We ran CHGNet 0.3.0 (machine-learned potential) on a sheet of Ga2SeS (+2% biaxial strain in its plane) and found that its softest optical mode frequency at q = 0 (negative if unstable) is -77.97 cm⁻¹.
When ordered MoS0.5SeTe0.5 in P3m1 is calculated with r²SCAN, the computed electronic band gap is 0.00 eV.
We ran MACE-MPA-0 (machine-learned potential) on Ca3GeSe4 in Pmmm and found that its E_f is -1.56 eV atom⁻¹.
When AuNi4Co2Fe in Pmm2 (-2% biaxial strain parallel to (100)) is calculated with EAM (force field), the volume is 11.6 Å3/atom.